DFT results

Within SG4, Cu4S3Se5Si2Zn2 (P1) (+2.25% shear, axes [001] and [100]) is found to have a calculated lowest direct bandgap of 0.883 eV.
BaNb2O6 (C2/m) was studied in G0W0+BSE, where its binding energy Eb of the lowest-energy direct exciton equals 1.000 eV and its refractive index at λ = 589 nm from the Bethe–Salpeter equation equals 2.048.